Computed values

CaHf3C2N2 in P63/mmc; DFT-HSE06; calculated band-gap energy: 0.00 eV
Al2O3 in Cm, no. 8; DFT-r2SCAN; crystallographic density Dx: 3.26 g/cm^3; cohesive energy: 6.40 eV atom⁻¹; vs experiment: Al2O3 (hexagonal, R-3c): density 3970 kg/m³; Al2O3 (phase not stated): cohesive energy 6.33 eV per atom (atomization enthalpy at 298 K, from measured heats, thermochemical cycle)
K2ZnV2O7 in P-421m, (102) surface; r2SCAN+U; surface energy γ: 0.41 J/m²
IrYH6 in F-43m, no. 216; DFT-HSE06; calculated band-gap energy: 4.38 eV
RhCr3AlO12 in R-3, no. 148; r2SCAN+U; crystallographic density Dx: 3.31 g/cm^3; ΔE vs. competing phases: 3 meV per atom
InCd3 in Cmcm, no. 63; r2SCAN+rVV10; ωp,a: 5.77 eV; plasma frequency along the b axis: 8.10 eV; c-axis plasma frequency: 8.25 eV; ωp (maximum over directions): 8.25 eV
Cu3Lu3Sb4 in I-43d, no. 220; r2SCAN+rVV10; elastic shear modulus: 58 GPa; tensile modulus: 144 GPa
Co3Ge2Sb in P6/mmm, no. 191; DFT-r2SCAN; crystallographic density Dx: 8.60 g/cm^3; ΔE vs. competing phases: 73 meV per atom; cohesive energy: 4.11 eV atom⁻¹; DOS at the Fermi level: 0.43 per eV per atom
Ni4MgAs2 in P42/mnm, no. 136; DFT-r2SCAN; phonon-limited resistivity at room temperature along the most conductive direction (r2SCAN): 22.51 micro-ohm cm
YPrTe2 in R-3m, no. 166; r2SCAN+rVV10; ωp,mid/ωp,max (principal values): 1; planar-surface αs: 42 %; plasmonic figure of merit −ε′/ε″ at 800 nm: 2.58; reflectance R at λ = 800 nm: 79 %; reflectance contrast between polarisations at 800 nm: 0 points
Nd7Ba2P6 in R-3m, no. 166; DFT-PBEsol; crystallographic density Dx: 5.52 g/cm^3; ΔE vs. competing phases: 32 meV per atom; DOS at the Fermi level: 0.63 per eV per atom
ZnMgSeS in P3m1, no. 156; DFT-HSE06; calculated band-gap energy: 3.05 eV
Be2Ti3C4 in R-3m, no. 166; DFT-r2SCAN; net magnetization: 0.00 μB per atom
Ho6WO12 in R-3; DFT-r2SCAN; bulk modulus K: 163 GPa
Li4Ti4Ni5Ge5 in I-4, temperature: 600, bands: hse06, doping: 21; Boltzmann transport at a constant relaxation time (r2SCAN's bands fitted to HSE06's, with spin-orbit coupling); S (p-type, 10²¹ cm⁻³, 600 K, constant τ): 147 μV/K; inertial (conductivity) effective mass at 10²¹ holes/cm³ and 600 K: 1.03 m_0; hole complexity factor at 600 K and p = 10²¹ cm⁻³: 4.9; maximum p-type power factor at 600 K (τ = 10 fs): 59.8 μW/(cm K²); (S²σ)_max for hole doping along the highest-PF axis (CRTA, τ = 10 fs, T = 600 K): 65.0 μW/(cm K²); peak σS² along the most favourable axis relative to σS² along the least favourable axis at equal p-type doping (600 K): 1.1
Ge2Si in P42/ncm, no. 138; r2SCAN, on the structure from r2SCANh, of the electrons alone, at long wavelengths; r2SCAN refractive index: 3.629; r²SCAN-calculated refractive index anisotropy Δn: 0.134
NbScO4 in P-421m, no. 113, spin polarisation off; DFT-r2SCAN; ΔEf: -3.33 eV atom⁻¹
cinnabar-type HgSe, temperature: 600, bands: hse06, carriers: electrons, doping: 19; AMSET without the carriers' screening of phonons (r2SCAN's bands fitted to HSE06's, with spin-orbit coupling); Seebeck coefficient calculated with AMSET at 600 K and an electron concentration of 10¹⁹ cm⁻³: -298 μV/K; n-type PF_max at 600 K calculated with AMSET: 6.9 μW/(cm K²); n-type PF_max at 600 K (AMSET, best axis): 8.2 μW/(cm K²); AMSET n-type PF_best/PF_worst at 600 K and the optimal doping for the best axis: 1.3; peak n-type ZT at 600 K with an assumed lattice thermal conductivity: 0.29
CuNiSi4 in P4/mmm, no. 123, spin-orbit: if heavy; r2SCAN with the coupling to phonons; r2SCAN electronic specific heat coefficient γ, including any spin-orbit correction: 7.69 mJ/(mol K²)
FeCuSeS in Pmm2, no. 25, temperature: 300; Boltzmann equation in r2SCAN (remark: without scattering by spins); average lattice thermal conductivity at room temperature from the Boltzmann transport equation with r2SCAN: 8.91 W/m-K; worst-direction phonon thermal conductivity kph at room temperature (Boltzmann transport, r2SCAN): 7.37 W/m-K; max-to-min anisotropy ratio of the phonon thermal conductivity at room temperature from r²SCAN BTE calculations: 1.35
Rh3Fe2LiO8 in P4332, no. 212; r2SCAN+U; net magnetization: 0.00 μB per atom
AlHg2CuTe4 in Pmn21, no. 31; DFT-r2SCAN; ΔEf: -0.30 eV atom⁻¹
Ga2In2Tl2Te9 in P-4, no. 81; r2SCAN+rVV10; bulk modulus K: 25 GPa
Ga8Ni9Mg2 in R-3m, no. 166; DFT-PBEsol; electron-phonon resistivity at room temperature along the direction of highest conductivity: 4.13 micro-ohm cm; ratio of the resistivity along the least conductive direction to that along the most conductive: 7.05; phonon-limited electrical resistivity at 77 K from the Ziman formula: 1.42 micro-ohm cm; relative temperature coefficient of the electron-phonon resistivity, d(ln ρ)/dT, at room temperature: 0.366 % per K; τ_Drude(300 K): 21.8 fs; ħω_p (PBEsol): 4.82 eV